Computed values

Compound & Symmetry & Method & Density of states N(E) averaged over approximately E$_{F}$ ± 0.2 eV [states/eV per atom] \\
\hline
TaAu$_{2}$ & Immm, No. 71 & PBEsol+SOC & 0.458 \\